First-principles data

anatase (titanium(IV) oxide), (1 0 0)-oriented surface, 5.7 Å thick film by HSEsol → VBM depth below vacuum 7.98 eV [experiment: TiO2 (anatase, I41/amd): ionisation energy 7.3 eV (valence band maximum relative to vacuum)]